Ti2MoN3 (#71) by DFT-r2SCAN -> mean atomic volume 9.7 Å³ per atom
purple gold (AuAl2), +0.5% uniaxial strain along [111] by EAM (force field) -> wavenumber of the lowest-lying optical phonon at the Brillouin zone centre (negative if imaginary) 166.9 cm⁻¹
SnNiSbF7 (#63) by PBE+U -> a-axis length 6.687 Å, b 11.25 Å, cell length c 7.916 Å
LaVSe2Te2 (#187) by PBE+D3(BJ) -> density of states within about 0.2 eV of the Fermi energy 0.526 states/eV per atom, spin polarisation in the vicinity of the Fermi level 80.25 %, largest local magnetic moment (spin contribution) 1.855 μ_B